Fe$_2$O$_3$ (R$\bar{3}$c, No. 167), -3% (0001) biaxial strain, out-of-plane dimension fixed | DFT-PBEsol | density of states within about 0.2 eV of the Fermi energy: 0.734 states/eV per atom | spin polarization near E$_F$: -99.54 % | maximum site-projected spin moment: 0.923 Bohr magnetons | energy difference ΔE with respect to the unstrained lattice: 34.05 meV atom⁻¹ | direction-averaged in-plane stress σ$_{ip}$ (positive for tension): -21.45 GPa [expt.: unstrained Fe2O3 (α, R-3c): ordered moment = 4.9 μB (for Fe, 4.2 K)]